Calculated properties

When Mg3HgS4 in Cmmm is calculated with PBEsol, the volume is 18.3 A^3/atom.

We ran PBEsol on Na2Mg2PSb in P4mm and found that its mh* (harmonic average over directions) is 0.462 mₑ, its VRH shear modulus G is 19.51 GPa, its Hill-averaged Young's modulus is 49.00 GPa, its C11 is 75.02 GPa and its C12 is 7.06 GPa.

When Ag2ZnVTe4 in I-4 is calculated with PBEsol, the lowest zone-center optical phonon frequency (negative if imaginary) is 31.31 cm^-1.

When Zr2Zn2GaSn in P-6m2 is calculated with PBEsol, the formation energy is -0.42 eV per atom.

We ran PBEsol on BeTe in Fm-3m and found that its theoretical bandgap energy is 0.00 eV. In experiments on BeTe (F-43m), the band gap is 2.8 eV.

We ran LC-ωPBE on Zn3HgW2O8 in P1 (-1.2% axial strain in the [001] direction) and found that its theoretical bandgap energy is 6.28 eV.

We ran r2SCAN on HfVSi2O7 in C2 (P = 4.5 GPa) and found that its largest atomic spin magnetic moment is 2.378 μB.

We ran PBEsol on TaSe2F in Imma and found that its lowest zone-center optical phonon frequency (negative if imaginary) is -77.92 cm^-1.

We ran PBEsol on W4GaGeC2 in P-6m2 and found that its C33 is 358.8 GPa, its C44 is 129.5 GPa, its Poisson's ratio (Hill) is 0.316, its polycrystalline P-wave velocity is 5.124 km/s, its polycrystalline shear wave velocity is 2.657 km/s and its Debye characteristic temperature from elastic data is 375.4 K.

We ran r2SCAN+D3(BJ) on Mg2Sc2S2Se3 in P-3m1 and found that its conduction-band effective mass is 4.00 mₑ.

When Ti2Ni3Al in P4/mmm is calculated with MS-PBEl, the theoretical bandgap energy is 0.00 eV.

We ran PBEsol on Sr2CuO2F2 in I4/mmm and found that its theoretical bandgap energy is 0.00 eV.